First-principles data

PBE+D3(BJ) predicts that SnSbF in P-6m2 has a cell volume per atom of 20 Å³/atom.